Simulation summary

We ran PBEsol on the aluminum nitride(1 1 0) surface [P42/mnm, #136] (13.1 Å thick layer) and found that its calculated band gap is 2.35 eV. In the lab, bulk AlN (hexagonal, P63mc) shows a band gap of 6.0 eV.
When the TaCs2Br6(1 1 0) surface [Fm-3m, #225] (11.3 Å thick layer) is calculated with PBEsol, the workfunction is 3.82 eV.
We ran PBEsol on alpha-VSr2O4 [I4/mmm, #139] and found that its DOS near E_F (about ±0.4 eV) is 0.295 states/eV per atom, its spin polarisation near the Fermi level is 70.39 % and its maximum spin magnetic moment on a single atom is 0.643 Bohr magnetons.
We ran rVV10 on a substitutional tellurium impurity at the sulfur site (site 2 of 2) in ordered CuBS1.5Se0.5 [C2, #5] (1/12 substitution) (remark: doubtful: it includes the strain energy of another functional's geometry) and found that its ΔE_sub is 1.83 eV.
We ran PBEsol on Cu4Hg2PbGeS6Se2 [Cm] and found that its ΔH_mix relative to Cu2HgPbS3Se (Cm) and Cu2HgGeS3Se (Cm) is 12.59 meV per atom.
We ran PBEsol on the ZnHg2Te3(0 1 0) surface [Cc, #9] (6.8 Å thick layer) and found that its IP is 4.95 eV.
We ran PBEsol on neutral interstitial zinc in ordered ZnSe0.125Te0.875 [Cm, #8] (periodic cell with 32 atoms) and found that its calculated HOMO-LUMO energy gap ΔE_HL is 0.000 eV.
When Ga2Pt2Ba [P4/nmm, #129] is calculated with HSE06, the DOS near E_F (about ±0.4 eV) is 0.434 states/eV per atom.
When a substitutional bromine impurity at the oxygen site (site 3 of 3) in RuLaBa2O6 [P-1, #2] (1/18 substitution) is calculated with PBEsol (remark: not the ground state), the ΔE_sub is 2.43 eV.
When a two-dimensional (2D) nanosheet of CoI3 [R-3, #148] (layer count 3) is calculated with PBEsol, the conduction-band effective mass is 4.52 mₑ.
When the PtRhScY(1 1 0) surface [P4mm, #99] (11.7 Å thick layer) is calculated with r²SCAN+SOC (remark: doubtful), the DOS near E_F (about ±0.2 eV) is 0.485 states/eV per atom.
When the Al5Cu3(1 0 0) surface [C2/m, #12] (9.2 Å thick layer) is calculated with MS-PBEl, the workfunction is 4.30 eV.